Formula, Symmetry, Theory, Result
TaNiB, Pnma, r²SCAN, DOS at E_F with SOC 0.08 per eV per atom; E_coh (SOC) 6.76 eV/atom
ordered Na₁.₅Li₀.₅BiO₃, C2/m, r²SCAN, electric field gradient (EFG) V_zz at lithium nuclei 0.031 ×10²¹ V/m²; EFG asymmetry (Li) 0.22; unsigned quadrupole coupling constant (QCC) of Li 0.030 MHz; Li NQR frequency ν_NQR (highest line) 0.015 MHz; electric field gradient (EFG) V_zz at bismuth nuclei 6.62 ×10²¹ V/m²; EFG asymmetry (Bi) 0.28
SrZnGa, C2/m, r²SCAN, ε_2^inter(0.5 eV) 26; ε_2^inter(0.75 eV) 27; ε_2^inter(1 eV) 29; ε_2^inter(1.25 eV) 20; ε_2^inter(1.5 eV) 20; ε_2^inter(2 eV) 24
CsCrSe₃, P1̄, HSE, calculated direct band gap 0.88 eV
Ni3Sb(PO4)4, Pm, r2SCAN+U, elastic stiffness constant C46 -5.8 GPa
KSc(C₂O₄)₂·2H₂O, P6₂22, r2SCAN+rVV10, elastic stiffness constant C11 60.4 GPa; elastic stiffness constant C12 33.0 GPa; elastic stiffness constant C13 42.9 GPa; elastic stiffness constant C33 63.5 GPa; elastic stiffness constant C44 13.6 GPa
ZrFe₃Ge₂, P6₃/mmc, r²SCAN, optical reflectivity R at 450 nm 47 %; optical reflectivity R at 550 nm 53 %; optical reflectivity R at 633 nm 59 %; optical reflectivity R at 650 nm 60 %
Y₃AlTe₆, Cmc2₁, r2SCAN+rVV10, electric field gradient (EFG) V_zz at aluminum nuclei 0.95 ×10²¹ V/m²; EFG asymmetry (Al) 0.47; unsigned quadrupole coupling constant (QCC) of Al 3.37 MHz; Al NQR frequency ν_NQR (highest line) 0.973 MHz